Computed values

## amorphous Ga-Zn-O with Ga:Zn = 1:5, Ga atom (with a share of the trapped electrons; neighbours O at 1.93, 1.99, 2.01 and 2.08 Å; nearest metal Zn at 2.39 Å; 2.26 Å from the defect) at an O vacancy holding one H (charge -1; as H on metal; the missing O was bonded to 1 Ga and 3 Zn; nearest metals Zn at 1.4 Å, Zn at 1.9 Å, Zn at 2.0 Å, Ga at 2.3 Å and Zn at 3.3 Å)
LAK ΔSCF on r2SCAN geometries results
remark: not checked against measurements; a learned potential made the glass; it may ionize in a larger cell; metals trap two of the electrons, and in HSE06 such forms are almost never as stable as charge +1; without the cell's charged background, about 0.2 eV higher per unit of positive charge
core-level Ga 2p binding-energy shift (relative to its element's mean in the defect-free film): -0.84 eV

## a-InGaZnO (In:Ga:Zn = 2:3:1), Ga atom (neighbours O at 1.81, 1.87 and 1.87 Å; H at 1.60 Å; nearest metal Zn at 3.04 Å; 1.6 Å from the defect) at an O vacancy holding two H (charge +2; as one H on metal and a hydroxyl; the missing O was bonded to 2 In, 1 Ga and 1 Zn; nearest metals Ga at 1.8 Å, In at 2.2 Å, Zn at 2.5 Å, In at 2.5 Å and In at 3.6 Å)
r2SCAN ΔSCF results
remark: not checked against measurements; a learned potential made the glass; without the cell's charged background, about 0.2 eV higher per unit of positive charge
core-level Ga 2p binding-energy shift (relative to its element's mean in the defect-free film): 0.16 eV

## monoclinic InGaZnO4 (space group P2/m), tin replacing gallium (SnGa), Ga and Zn ordered in rows, charge +1, atom: Ga with 5 O at 1.88 to 2.25 Å, 3.2 Å from the defect
HSE06 ΔSCF on r2SCAN geometries results
remark: such values missed their lab check, which had only other elements
core-level Ga 2p binding-energy shift (relative to the perfect crystal): 0.55 eV

## a-InGaZnO (In:Ga:Zn = 10:1:1), Ga atom (neighbours O at 1.89, 1.91, 1.95, 1.95 and 1.99 Å; nearest metal In at 2.98 Å), defect-free, melt-quenched sample 2
HSE06 ΔSCF on r2SCAN geometries results
remark: not checked against measurements; a learned potential made the glass
core-level Ga 2p binding-energy shift (relative to its element's mean in the defect-free film): -0.02 eV

## a-InGaZnO (In:Ga:Zn = 1:1:2), Ga atom (neighbours O at 1.80, 1.80, 1.85 and 1.91 Å; nearest metal Zn at 2.98 Å; 2.42 Å from the defect) at interstitial H (charge +1; as a hydroxyl; nearest metals Ga at 2.4 Å, Zn at 2.5 Å, Ga at 3.2 Å, In at 3.3 Å and In at 3.6 Å)
r2SCAN ΔSCF results
remark: not checked against measurements; a learned potential made the glass; without the cell's charged background, about 0.2 eV higher per unit of positive charge
core-level Ga 2p binding-energy shift (relative to its element's mean in the defect-free film): 0.17 eV

## zinc-blende GaAs (space group F-43m), zinc replacing gallium (ZnGa), charge -1, atom: Ga with 4 As at 2.43 to 2.47 Å, 4.0 Å from the defect
HSE06 ΔSCF on r2SCAN geometries results
remark: such values missed their lab check, which had only other elements; one k-point can split like atoms by about 0.3 eV
core-level Ga 2p binding-energy shift (relative to the perfect crystal): -0.28 eV

## amorphous In-Ga-Zn oxide (In:Ga:Zn = 5:1:6), Ga atom (with a share of the trapped electrons; neighbours O at 1.92, 1.93 and 1.94 Å; nearest metal Zn at 2.46 Å; 1.74 Å from the defect) at an O vacancy (charge 0; the missing O was bonded to 1 In, 1 Ga and 1 Zn; nearest metals Zn at 1.5 Å, Ga at 1.7 Å, In at 2.7 Å, Zn at 3.2 Å and Zn at 3.4 Å)
r2SCAN ΔSCF results
remark: not checked against measurements; a learned potential made the glass; it may ionize in a larger cell
core-level Ga 2p binding-energy shift (relative to its element's mean in the defect-free film): -0.90 eV

## α-Al2O3 (space group R-3c), F on O's site next to Ga on Al's site, charge +1, atom: Ga with 5 O at 1.84 to 2.05 Å and 1 F at 2.27 Å, part of the defect
HSE06 ΔSCF on r2SCAN geometries results
remark: such values missed their lab check, which had only other elements
core-level Ga 2p binding-energy shift (relative to Ga on Al's site at charge 0): 0.78 eV

## amorphous Ga-Zn-O with Ga:Zn = 5:1, Ga atom (neighbours O at 1.75, 1.78 and 1.82 Å; nearest metal Ga at 3.01 Å; 2.43 Å from the defect) at an O vacancy (charge +2; the missing O was bonded to 2 Ga and 2 Zn; nearest metals Ga at 2.2 Å, Ga at 2.4 Å, Zn at 2.5 Å, Zn at 2.7 Å and Ga at 3.0 Å)
r2SCAN ΔSCF results
remark: not checked against measurements; a learned potential made the glass; includes a lasting rearrangement of the glass; without the cell's charged background, about 0.2 eV higher per unit of positive charge
core-level Ga 2p binding-energy shift (relative to its element's mean in the defect-free film): 1.16 eV

## amorphous In-Ga-O with In:Ga = 1:1, Ga atom (neighbours O at 1.86, 1.93, 1.93, 1.94 and 2.01 Å; nearest metal In at 2.98 Å), defect-free, melt-quenched sample 2
LAK ΔSCF on r2SCAN geometries results
remark: not checked against measurements; a learned potential made the glass
core-level Ga 2p binding-energy shift (relative to its element's mean in the defect-free film): -0.34 eV

## diamond cubic Si (space group Fd-3m), gallium–sulfur complex (GaSi–SSi), charge +1, atom: Ga with 3 Si at 2.37 Å and 1 S at 2.64 Å, part of the defect
r2SCAN ΔSCF results
remark: such values missed their lab check, which had only other elements; one k-point can split like atoms by about 0.3 eV
core-level Ga 2p binding-energy shift (relative to Ga on Si's site at charge -1): 1.40 eV
initial-state part of the Ga 2p shift (relative to Ga on Si's site at charge -1): 1.21 eV
final-state (screening) part of the Ga 2p shift (relative to Ga on Si's site at charge -1): 0.19 eV

## amorphous Al2O3 film on amorphous InGaZnO4, Ga atom (bonded to 4 O at 1.86 to 1.93 Å and 1 F at 1.91 Å; bonded to the added F; 0.8 Å into the amorphous InGaZnO4 from the interface) at an O vacancy with added F (charge +1; 2.3 Å into the amorphous InGaZnO4 from the interface) in a stack
PBEsol ΔSCF on HSE06 geometries results
remark: atoms' shifts narrowly missed their lab check; one small model of the interface
core-level Ga 2p binding-energy shift (relative to the same atom without the defect): 0.64 eV
initial-state part of the Ga 2p shift (relative to the same atom without the defect): 0.47 eV
final-state (screening) part of the Ga 2p shift (relative to the same atom without the defect): 0.17 eV